Calculated properties

Calculations on Sc5Au2Si2 (space group Cmce) with r²SCAN yield an imaginary part of the interband dielectric function at 3 eV of 11 and an imaginary part of the interband dielectric function at 5 eV of 8.0.
Calculations on Zr2TiNbO (space group P4/mmm) with r²SCAN yield an imaginary part of the interband dielectric function at 3 eV of 13 and an imaginary part of the interband dielectric function at 5 eV of 9.4.
With r²SCAN, we obtain for cubic Laves phase Ir₂Tm an imaginary part of the interband dielectric function at 0.5 eV of 77, an imaginary part of the interband dielectric function at 0.75 eV of 75, an imaginary part of the interband dielectric function at 1 eV of 69, an imaginary part of the interband dielectric function at 1.25 eV of 49, an imaginary part of the interband dielectric function at 1.5 eV of 39 and an imaginary part of the interband dielectric function at 2 eV of 38.
Calculations on AlGe₃La₂Ni₄ (space group P-4m2) with r²SCAN yield an imaginary part of the interband dielectric function at 0.5 eV of 83, an imaginary part of the interband dielectric function at 0.75 eV of 37, an imaginary part of the interband dielectric function at 1 eV of 23, an imaginary part of the interband dielectric function at 1.25 eV of 16, an imaginary part of the interband dielectric function at 1.5 eV of 15 and an imaginary part of the interband dielectric function at 2 eV of 14.
Calculations on Y2PdAu (space group P4/mmm) with r²SCAN yield an imaginary part of the interband dielectric function at 0.5 eV of 41, an imaginary part of the interband dielectric function at 0.75 eV of 19, an imaginary part of the interband dielectric function at 1 eV of 14, an imaginary part of the interband dielectric function at 1.25 eV of 8.5, an imaginary part of the interband dielectric function at 1.5 eV of 5.9 and an imaginary part of the interband dielectric function at 2 eV of 6.2.
Calculations on ScZr3Al2 (space group Pnma) with r²SCAN yield an imaginary part of the interband dielectric function at 3 eV of 15 and an imaginary part of the interband dielectric function at 5 eV of 7.3.
Calculations on BrCu₆O₈Tl (space group Fm-3m) with r²SCAN yield an imaginary part of the interband dielectric function at 3 eV of 5.0 and an imaginary part of the interband dielectric function at 5 eV of 5.7.
With r²SCAN, we obtain for Sr2Ag3InGe4 (space group P-4m2) an imaginary part of the interband dielectric function at 0.5 eV of 54, an imaginary part of the interband dielectric function at 0.75 eV of 29, an imaginary part of the interband dielectric function at 1 eV of 18, an imaginary part of the interband dielectric function at 1.25 eV of 13, an imaginary part of the interband dielectric function at 1.5 eV of 12 and an imaginary part of the interband dielectric function at 2 eV of 15.
With r²SCAN+rVV10, we obtain for RbCH₄ (space group Pnma) an imaginary part of the interband dielectric function at 0.5 eV of 0.01, an imaginary part of the interband dielectric function at 0.75 eV of 2.8, an imaginary part of the interband dielectric function at 1 eV of 11, an imaginary part of the interband dielectric function at 1.25 eV of 2.8, an imaginary part of the interband dielectric function at 1.5 eV of 1.2 and an imaginary part of the interband dielectric function at 2 eV of 0.19.
With r²SCAN+rVV10, we obtain for tin(II) sulfide (space group P6₃mc) an imaginary part of the interband dielectric function at 3 eV of 8.9 and an imaginary part of the interband dielectric function at 5 eV of 15.
Calculations on CrCo2Os (space group Cmcm) with r²SCAN yield an imaginary part of the interband dielectric function at 3 eV of 27 and an imaginary part of the interband dielectric function at 5 eV of 8.3.
Calculations on Au₄CaY (space group Amm2) with r²SCAN yield an imaginary part of the interband dielectric function at 3 eV of 7.8 and an imaginary part of the interband dielectric function at 5 eV of 6.6.
With r²SCAN, we obtain for Al₂Au₂Pr (space group P4/nmm) an imaginary part of the interband dielectric function at 3 eV of 10 and an imaginary part of the interband dielectric function at 5 eV of 8.3.
With r²SCAN, we obtain for Sr2Pd2Au15 (space group R-3m) an imaginary part of the interband dielectric function at 0.5 eV of 52, an imaginary part of the interband dielectric function at 0.75 eV of 28, an imaginary part of the interband dielectric function at 1 eV of 20, an imaginary part of the interband dielectric function at 1.25 eV of 18, an imaginary part of the interband dielectric function at 1.5 eV of 19 and an imaginary part of the interband dielectric function at 2 eV of 14.
Calculations on AuNi₃Si₄Y₂ (space group P-4m2) with r²SCAN yield an imaginary part of the interband dielectric function at 3 eV of 12 and an imaginary part of the interband dielectric function at 5 eV of 9.0.
With r²SCAN, we obtain for Ni3AuN (space group Cmmm) an imaginary part of the interband dielectric function at 3 eV of 12 and an imaginary part of the interband dielectric function at 5 eV of 8.9.